Within DFT (r2SCAN), InP (F-43m) (pulled along [100] under a steady isostatic pressure of 8 GPa, otherwise free to deform, stress and strain zeroed after pressurization) (remark: past the first instability in r2SCAN) is found to have a distance between the In-P neighbours that the load stretches most (at 20% tensile strain) of 2.554 Å, a distance between the In-P neighbours that the load stretches most (at 22.5% tensile strain) of 2.569 Å, a distance between the In-P neighbours that the load stretches most (at 25% tensile strain) of 2.585 Å, a distance between the In-P neighbours that the load stretches most (at 27.5% tensile strain) of 2.601 Å, a distance between the In-P neighbours that the load stretches most (at 30% tensile strain) of 2.615 Å and a distance between the In-P neighbours that the load stretches most (at 32.5% tensile strain) of 2.627 Å.